Simulation summary

Ba$_{2}$BiTeO$_{6}$ in Fm$\bar{3}$m by r2SCAN -> CIELAB lightness L* 53, CIELAB red-green coordinate a* -8, b* value 3, C* value in CIELAB color space 9